compound & system & theory & remark & result \\
\hline
gaseous SnCl3(NMe2) & name: trichloro(dimethylamido)tin & G0W0@ωB97X-D3(BJ)//ωB97X-D3(BJ) & not checked against measurements & binding energy of occupied level 14 counted down from the HOMO, degenerate levels counted once 20.8 eV; binding energy of occupied level 15 counted down from the HOMO, degenerate levels counted once 23.5 eV; binding energy of occupied level 16 counted down from the HOMO, degenerate levels counted once 25.0 eV; binding energy of occupied level 17 counted down from the HOMO, degenerate levels counted once 25.7 eV; binding energy of occupied level 18 counted down from the HOMO, degenerate levels counted once 28.1 eV \\
gaseous ZnMe(OAc) & name: (acetato)(methyl)zinc & G0W0@ωB97X-D3(BJ)//ωB97X-D3(BJ) & not checked against measurements & binding energy of occupied level 14 counted down from the HOMO, degenerate levels counted once 17.4 eV; binding energy of occupied level 15 counted down from the HOMO, degenerate levels counted once 18.5 eV; binding energy of occupied level 16 counted down from the HOMO, degenerate levels counted once 22.0 eV; binding energy of occupied level 17 counted down from the HOMO, degenerate levels counted once 24.3 eV; binding energy of occupied level 18 counted down from the HOMO, degenerate levels counted once 30.2 eV; binding energy of occupied level 19 counted down from the HOMO, degenerate levels counted once 33.3 eV \\
gaseous Sn(Me-amd)2 & name: bis(N,N'-dimethylacetamidinato)tin & G0W0@ωB97X-D3(BJ)//ωB97X-D3(BJ) & not checked against measurements & binding energy of occupied level 14 counted down from the HOMO, degenerate levels counted once 16.1 eV; binding energy of occupied level 15 counted down from the HOMO, degenerate levels counted once 16.2 eV; binding energy of occupied level 16 counted down from the HOMO, degenerate levels counted once 16.9 eV; binding energy of occupied level 17 counted down from the HOMO, degenerate levels counted once 17.3 eV; binding energy of occupied level 18 counted down from the HOMO, degenerate levels counted once 20.9 eV; binding energy of occupied level 19 counted down from the HOMO, degenerate levels counted once 22.7 eV \\
gaseous ZnCl(dmae) & name: chloro(2-dimethylaminoethoxo)zinc & G0W0@ωB97X-D3(BJ)//ωB97X-D3(BJ) & not checked against measurements & binding energy of occupied level 14 counted down from the HOMO, degenerate levels counted once 16.4 eV; binding energy of occupied level 15 counted down from the HOMO, degenerate levels counted once 16.7 eV; binding energy of occupied level 16 counted down from the HOMO, degenerate levels counted once 16.9 eV; binding energy of occupied level 17 counted down from the HOMO, degenerate levels counted once 17.1 eV; binding energy of occupied level 18 counted down from the HOMO, degenerate levels counted once 17.6 eV; binding energy of occupied level 19 counted down from the HOMO, degenerate levels counted once 19.9 eV \\